First-principles data

r²SCAN gives In2MnCdF6 (space group Fm-3m, no. 225) (lattice parameters set to In2MnZnF6 values) a mean distance to the nearest neighbour of 2.221 Å and a mean distance from the Cd site to its 6 nearest neighbours of 2.151 Å.
r²SCAN gives Ta3Pt4Cu (space group Pmmm) (on the lattice of Ta3Ru4Cu) a mean distance to the nearest neighbour of 2.607 Å and a mean distance from the Pt site to its first shell of neighbours of 2.862 Å.
GGA-PBEsol gives Li4CaBi2 (space group R-3m, no. 166) (lattice parameters set to Li4CaSb2 values) a mean distance to the nearest neighbour of 2.812 Å and a mean distance from the Bi site to its 10 nearest neighbours of 2.976 Å.
r²SCAN predicts that NaIr2 (space group Fd-3m) (on the lattice of NaPt2) has a mean distance to the nearest neighbour of 2.807 Å and a mean distance from the Ir site to its 6 nearest neighbours of 2.654 Å.
r²SCAN predicts that YCuSe2 (space group C2/m, no. 12) (lattice parameters set to ScCuSe2 values) has a mean distance to the nearest neighbour of 2.486 Å and a mean distance from the Y site to its 9 nearest neighbours of 2.935 Å.
r²SCAN predicts that Mo3Ru (space group P2/m, no. 10) (lattice parameters set to Mo3Ag values) has a mean distance to the nearest neighbour of 2.657 Å and a mean distance from the Ru site to its 14 nearest neighbours of 2.926 Å.
r²SCAN predicts that Mn3Ga2Al (space group Cmmm) (+1.5% shear strain between [010] and [001]) has a mean distance to the nearest neighbour of 2.638 Å, a shortest distance from Ga to its first shell of neighbours of 2.632 Å and a longest distance from Ga to its first shell of neighbours of 2.710 Å.
r²SCAN predicts that ScPt2Ag (space group I4/mmm, no. 139) (lattice parameters set to ScPt2Zn values) has a mean distance to the nearest neighbour of 2.767 Å and a mean distance from the Ag site to its 12 nearest neighbours of 2.812 Å.